Simulation summary

According to r2SCAN ΔSCF on r2SCAN+rVV10 geometries, a surface Ta atom (bonded to 3 N, and to F of the adsorbate; 0.1 Å above the adsorbate-free surface's top heavy atom; one of 5 alike) beside reacted MoF6 (split into F4Mo (on Ta) and 2 × F (on Ta)) on bare θ-TaN(0001), ending in Ta (adsorbed at a surface density of 1.12 × 10¹⁴ per cm²) (remark: its lab check passed, but had no case like this; the surface is metastable, as it has a lower form; other products may be lower) has a Ta 4f7/2 core-level shift with respect to the substrate line of -0.44 eV, a Ta 4f7/2 initial-state shift vs. the substrate line of -0.04 eV and a Ta 4f7/2 XPS shift due to final-state effects, measured from the substrate's own peak of -0.40 eV.